Computed values

crystal	symmetry	case	functional	remark	net spin within the atom's Voronoi cell [electrons]
zinc-blende silicon carbide	-	O$_{C}$-Va$_{Si}$ pair, 3C polytype, charge +1, spin 3/2, about C3v symmetry, nucleus: C with 4 Si at 1.88 to 1.89 Å, 2.91 Å from the atom with the most spin, mean of 3 alike	r2SCAN on HSE06 geometries	a state with opposed spins is lower; not HSE06's ground state	0.047
diamond cubic Si	Fd-3m	Zn on Si's site next to interstitial H, charge 0, spin 1/2, about C1 symmetry, nucleus: Si with 4 Si at 2.36 to 2.37 Å, 7.77 Å from the atom with the most spin	PBEsol on HSE06 geometries	probably depends on the cell's size	0.021